DFT results

We ran r²SCAN on ordered Cd$_{0.8}$Zn$_{0.2}$Se (No. 160) and found that its electron-phonon coupling strength calculated with r2SCAN at a hole concentration of 0.1 per atom is 0.22, its Allen–Dynes log-average phonon frequency (0.1 holes/atom, r2SCAN) is 6.2 meV, its r2SCAN-based critical temperature for superconductivity in anisotropic theory under p-type doping of 0.1 holes per atom is 0.0 K and its superconducting critical temperature T$_c$ at a hole concentration of 0.1 per atom in r2SCAN is 0.0 K. When La3Au3Sb4 (I-43d) is calculated with r²SCAN, the electron-phonon coupling strength calculated with r2SCAN at a hole concentration of 0.1 per atom is 0.84, the Allen–Dynes log-average phonon frequency (0.1 holes/atom, r2SCAN) is 10.2 meV, the r2SCAN-based critical temperature for superconductivity in anisotropic theory under p-type doping of 0.1 holes per atom is 6.1 K and the superconducting critical temperature T$_c$ at a hole concentration of 0.1 per atom in r2SCAN is 6.1 K. When ordered Cd$_{0.8}$Zn$_{0.2}$Te (No. 160) is calculated with r²SCAN, the electron-phonon coupling strength calculated with r2SCAN at a hole concentration of 0.1 per atom is 0.26, the Allen–Dynes log-average phonon frequency (0.1 holes/atom, r2SCAN) is 5.2 meV, the r2SCAN-based critical temperature for superconductivity in anisotropic theory under p-type doping of 0.1 holes per atom is 0.0 K and the superconducting critical temperature T$_c$ at a hole concentration of 0.1 per atom in r2SCAN is 0.0 K. When CuCNTe (R3m) is calculated with r²SCAN, the electron-phonon coupling strength calculated with r2SCAN at a hole concentration of 0.1 per atom is 0.21, the Allen–Dynes log-average phonon frequency (0.1 holes/atom, r2SCAN) is 8.0 meV, the r2SCAN-based critical temperature for superconductivity in anisotropic theory under p-type doping of 0.1 holes per atom is 0.0 K and the superconducting critical temperature T$_c$ at a hole concentration of 0.1 per atom in r2SCAN is 0.0 K. We ran r²SCAN on CuIn$_2$PSe$_2$ (No. 119) and found that its electron-phonon coupling strength calculated with r2SCAN at a hole concentration of 0.1 per atom is 0.24, its Allen–Dynes log-average phonon frequency (0.1 holes/atom, r2SCAN) is 9.3 meV, its r2SCAN-based critical temperature for superconductivity in anisotropic theory under p-type doping of 0.1 holes per atom is 0.0 K and its superconducting critical temperature T$_c$ at a hole concentration of 0.1 per atom in r2SCAN is 0.0 K. We ran r²SCAN on ordered InAs$_{0.5}$P$_{0.5}$ (No. 115) and found that its electron-phonon coupling strength calculated with r2SCAN at a hole concentration of 0.1 per atom is 0.27, its Allen–Dynes log-average phonon frequency (0.1 holes/atom, r2SCAN) is 12.1 meV, its r2SCAN-based critical temperature for superconductivity in anisotropic theory under p-type doping of 0.1 holes per atom is 0.0 K and its superconducting critical temperature T$_c$ at a hole concentration of 0.1 per atom in r2SCAN is 0.0 K. When cubic boron arsenide is calculated with r²SCAN, the electron-phonon coupling strength calculated with r2SCAN at a hole concentration of 0.1 per atom is 0.36, the Allen–Dynes log-average phonon frequency (0.1 holes/atom, r2SCAN) is 48.3 meV, the r2SCAN-based critical temperature for superconductivity in anisotropic theory under p-type doping of 0.1 holes per atom is 0.9 K and the superconducting critical temperature T$_c$ at a hole concentration of 0.1 per atom in r2SCAN is 0.9 K. We ran r²SCAN on ordered Cd$_{0.8}$Zn$_{0.2}$S (No. 160) and found that its electron-phonon coupling strength calculated with r2SCAN at a hole concentration of 0.1 per atom is 0.18, its Allen–Dynes log-average phonon frequency (0.1 holes/atom, r2SCAN) is 8.5 meV, its r2SCAN-based critical temperature for superconductivity in anisotropic theory under p-type doping of 0.1 holes per atom is 0.0 K and its superconducting critical temperature T$_c$ at a hole concentration of 0.1 per atom in r2SCAN is 0.0 K. When CdBe4Te5 (I-4m2) is calculated with r²SCAN, the electron-phonon coupling strength calculated with r2SCAN at a hole concentration of 0.1 per atom is 0.28, the Allen–Dynes log-average phonon frequency (0.1 holes/atom, r2SCAN) is 15.7 meV, the r2SCAN-based critical temperature for superconductivity in anisotropic theory under p-type doping of 0.1 holes per atom is 0.1 K and the superconducting critical temperature T$_c$ at a hole concentration of 0.1 per atom in r2SCAN is 0.0 K. We ran r²SCAN on Cu$_2$ZnSiSe$_2$S$_2$ (No. 5) and found that its electron-phonon coupling strength calculated with r2SCAN at a hole concentration of 0.1 per atom is 0.26, its Allen–Dynes log-average phonon frequency (0.1 holes/atom, r2SCAN) is 15.1 meV, its r2SCAN-based critical temperature for superconductivity in anisotropic theory under p-type doping of 0.1 holes per atom is 0.0 K and its superconducting critical temperature T$_c$ at a hole concentration of 0.1 per atom in r2SCAN is 0.0 K. We ran r²SCAN on Cu2In2SeS3 (C2) and found that its electron-phonon coupling strength calculated with r2SCAN at a hole concentration of 0.1 per atom is 0.18, its Allen–Dynes log-average phonon frequency (0.1 holes/atom, r2SCAN) is 12.3 meV, its r2SCAN-based critical temperature for superconductivity in anisotropic theory under p-type doping of 0.1 holes per atom is 0.0 K and its superconducting critical temperature T$_c$ at a hole concentration of 0.1 per atom in r2SCAN is 0.0 K. We ran r²SCAN on CuIn2PS2 (I-4m2) and found that its electron-phonon coupling strength calculated with r2SCAN at a hole concentration of 0.1 per atom is 0.16, its Allen–Dynes log-average phonon frequency (0.1 holes/atom, r2SCAN) is 11.7 meV, its r2SCAN-based critical temperature for superconductivity in anisotropic theory under p-type doping of 0.1 holes per atom is 0.0 K and its superconducting critical temperature T$_c$ at a hole concentration of 0.1 per atom in r2SCAN is 0.0 K.